Computed values

crystal; space group; case; method; remark; result
MnTi2O4; No. 141; -; PBEsol+DMFT; -; "largest lasting moment of a d shell in the paramagnet 4.758 μB; largest instantaneous moment of a d shell 4.784 μB"
Mg4ScZn5; P4/mmm; (110) surface, 9.2 Å film; DFT-HSE06; doubtful: the cells may differ in a second way, such as a distortion that only some of them made, so their differences needn't come from the stated change; work function 3.8 eV
SbAlTe3; P21/m; (010) surface, 6.1 Å film; DFT-HSE06; -; computed band gap 1.5 eV
BaAgF6; No. 166; -; SevenNet-0 (machine-learned potential); without LO-TO splitting; highest zone-center phonon 429 cm-1
ZrNi2In5; No. 139; -; DFT-PBEsol; -; "density of states within about 0.2 eV of the Fermi level 0.368 states/eV per atom; shear modulus (Hill average) 49.94 GPa; Young's modulus (Hill average) 128.9 GPa; elastic constant C11 163.9 GPa; elastic constant C12 66.09 GPa; elastic constant C13 77.41 GPa"
YScTe3; P21/m; (010) surface, 6.3 Å film; DFT-r2SCAN; -; surface energy 0.6 J/m2
Zr4PdAg; No. 123; (101) face, 12.6 Å thick layer; DFT-PBEsol; -; surface energy 2.0 J/m2
HfZr2TiTe8; No. 10; -; r²SCAN+SOC; doubtful: it includes the strain energy of another functional's geometry; formation energy -1.0 eV/atom
ScPd4ZnIn2; No. 71; -; DFT-PBEsol; -; volume 16 Å³/atom
BaMgSnAs2; No. 36; (100) face, 4.5 Å thick layer; DFT-PBEsol; -; electron affinity 2.2 eV
BiSF; Pnma; sheet, 3 layers; rVV10; doubtful; hole mass (harmonic mean over directions) 1.850 m_e
Hf4NbC5; C2/m; neutral C vacancy (site 1 of 3), 30-atom cell, from the pure elements; DFT-HSE06; doubtful: it includes the strain energy of another functional's geometry; formation energy 1.3 eV
Ta2Si (ditantalum silicide); No. 62; (100) face, 16.8 Å thick layer; DFT-HSE06; -; work function 3.7 eV
Hf2B3; No. 63; (100) face, 5.2 Å thick layer; DFT-PBEsol; -; work function 4.6 eV
K4Ba4Hg4Bi3Sb; No. 215; -; DFT-r2SCAN; -; volume 37 Å³/atom
TiSb3P; No. 6; -; SevenNet-0 (machine-learned potential); -; bulk modulus 63 GPa
Na2PtS2; No. 71; (010) face, 13.2 Å thick layer; DFT-PBEsol; -; surface energy 0.4 J/m2
Sc4Pt2AgCu; No. 166; neutral Sc on the Pt site (Sc_{Pt}), calculated in a cell of 32 atoms; BEEF-vdW; -; density of states within about 0.4 eV of the Fermi level 0.866 states/eV per atom
MgScNi; No. 63; -; DFT-HSE06; -; density of states within about 0.2 eV of the Fermi level 0.494 states/eV per atom
ScHfTi2Sb2; I4mm; Ta substituting for Ti, 1 in 10; TASK; -; density of states within about 0.4 eV of the Fermi level 0.673 states/eV per atom
Ag3Cu2; No. 129; (101) face, 5.6 Å thick layer; DFT-r2SCAN; -; surface energy 1.2 J/m2
cubic dizirconium carbide; -; (001) face, 4.7 Å thick layer; vdW-DF3-opt1; -; electron affinity 3.7 eV
K2NiF4-type Ca2SiO4; I4/mmm; Ni substituting for Ca, 25% Ni; DFT-PBEsol; -; "net spin moment of the cell 2 μB; largest spin moment on one atom 1.437 μB"
SrInGeH; P3m1; neutral Sr vacancy, 36-atom cell; DFT-PBEsol; doubtful; "net spin moment of the cell 0.482 μB; largest spin moment on one atom 0.028 μB"